RPBE//rev-vdW-DF2 run on formation of RuCl2(CO)2* and CO* from RuCl2(CO)3* on ruthenium (0001) precovered with CH3 at an areal density of 3.9 × 10¹⁴ cm⁻², in-plane cell area 1.02 nm² (remark: it may split as it lands) finished: activation energy from the adsorbed reactant = 0.38 eV
rev-vdW-DF2 run on OH-terminated α-cristobalite SiO2(101) with 4.9 single Si-OH groups per nm², band of the bend of OH bonded to Si (mixed with the Si-O stretch of OH bonded to Si; the 3rd highest in wavenumber of 3 such; one mode per cell) at the reacting site after the step O-H* + SiMe2(NMe2)2 → O-SiMe(NMe2)2* + CH4, in-plane cell area of 1.6 nm² (remark: not checked against measurements; the product may have lower forms) finished: infrared intensity I⊥ (per cell, field perpendicular to the surface plane) = 110 km/mol
r2SCAN+rVV10 run on clean, symmetrically dimerized (2×1) diamond(100) surface, surface C atom (bonded to 3 C, and to O of the adsorbate; 0.1 Å above the adsorbate-free surface's top heavy atom) beside reacted H2O (split into OH (on C) and H (on C)), surface coverage 0.99 nm⁻² (remark: other products may be lower) finished: smallest bond length d(C–C) = 1.54 Å, longest C–C bond length = 1.61 Å, substrate–adsorbate bond distance d(C–O) = 1.40 Å
HSE06 at r2SCAN's lattice run on wurtzite GaN (P63mc, No. 186), fluorine atom occupying a nitrogen lattice site next to an iron atom occupying a gallium lattice site, charge +1, Cs symmetry, atom: the defect's F, with 3 Ga as neighbours finished: Einstein frequency along the stiffest axis (all other atoms fixed) = 282 cm-1
r2SCAN+rVV10 run on Ta in place of Hf paired with N in place of O at the 180° domain wall on (100) in polar orthorhombic (Pca21) HfO2, with the tetragonal pattern reversed and the polar layers in register, charge 0, defect at (0, 0, 0) and (0.25, -0.25, 0.25) of the non-polar parent's cell, 3-fold O site, one defect per 51 Å² of wall (remark: not checked against measurements) finished: abs(ΔE) between the two domains = 0.000 eV
r2SCAN run on amorphous indium zinc oxide with an atomic In:Zn ratio of 5:1, Zn atom (bonded to 4 O; 3.56 Å from the defect) at interstitial H (charge -1; as H on metal; nearest metals In at 1.9 Å, In at 1.9 Å, In at 2.3 Å, In at 3.0 Å and Zn at 3.6 Å) (remark: not checked against measurements; a learned potential made the glass; usually not the lowest form at this charge; without the cell's charged background, about 0.2 eV higher per unit of positive charge; with the core hole its sign may differ) finished: initial-state Zn 1s core-level binding energy shift relative to the Zn average in the defect-free film = 0.02 eV, initial-state Zn 1s core-level shift (CLS) from the same atom's binding energy in the pristine structure = -0.17 eV
HSE06 ΔSCF on r2SCAN+rVV10 geometries run on amorphous Si3N4 with 4.3 F and 4.3 NH per nm², N atom (bonded to 3 H, and to Si of the surface; donating an H bond to N) of intact adsorbed NH3, coverage 0.86 per nm² (remark: its lab check passed, but had no case like this; one small patch, and a learned potential made the glass; the surface is metastable, as it has a lower form) finished: N 1s core-level binding energy (CLBE, from the surface's pre-adsorption vacuum level, aligned to one measured peak) = 406.27 eV, EB(N 1s) − EB(substrate N 1s) = 3.36 eV
r2SCAN-D4/SMD//B3LYP-D4 run on wet-etch step in which HCl in water breaks the Cd-S bond of the CdS cluster model Cd(OH)(H2O)2-SH, pathway with the new ligand coordinating to the metal first, 3 additional explicit waters, preformed etchant complex at 1 mol/L (remark: this method missed its lab check; the metal has fewer neighbors than in many solids, so may react far more easily than its film; the metal may hold too few waters; ωB97M-V's barriers on metals are below measured ones) finished: Δ‡G at 25 °C (greatest increase from the reactants or any preceding local minimum) = 58.3 kJ/mol, log10 of the Eyring rate constant per bond (s⁻¹) at 25 °C and 1 M preassociated etchant = 2.6
LAK with a full core hole on r2SCAN geometries run on amorphous indium zinc oxide with an atomic In:Zn ratio of 1:1, mean spectrum of 56 random O atoms, 1 eV-broadened spectrum of the pristine material, energy-calibrated to the exp. ZnO peak (remark: not checked against measurements; a learned potential made the glass) finished: O K-edge XAS peak cross-section (1st of 2 peaks) = 0.89 Mb, absolute height of the 2nd of 2 peaks in the oxygen K-edge absorption spectrum = 0.72 Mb
PBEsol on rescaled r2SCAN geometries run on VN (Fm-3m, No. 225), cleavage along the (110) plane, vanadium and nitrogen in the top layer of each fracture surface, split between planes spaced 1.45 Å apart (remark: not checked against measurements; a lower magnetic state may have been missed; may be of another magnetic state; in r2SCAN the structure is unstable, or nearly so, even before it's strained) finished: rigid decohesion energy (sum over both surfaces, no relaxation) = 5.84 J/m^2
CCSD(T)//ωB97X-D3(BJ) run on gas-phase dissociation Al(MeCp)Me2 → AlMe2 + MeCp (remark: not checked against measurements) finished: dissociation energy at 0 K = 3.39 eV
LAK ΔSCF on r2SCAN geometries run on TiN(111)–orthorhombic Hf0.5Zr0.5O2–TiN(111) sandwich structure with its oxygen content raised by 5.6 atoms/nm², O atom (bonded to 2 Hf at 1.99 to 2.11 Å and 2 Zr at 2.14 to 2.82 Å; 3.3 Å from the defect's centre; 3.9 Å into the orthorhombic Hf0.5Zr0.5O2 from the electrode's outer plane that the polarization points towards) at N on O's site (1.5 Å outside the electrode's outer plane that the polarization points towards) in a stack (remark: atoms' shifts narrowly missed their lab check; one small model of the interface; the oxide has a head-to-head domain wall; the oxide's binding energies are probably too high) finished: Fermi-level-referenced O 1s binding energy (calibrated with one measured line) = 531.45 eV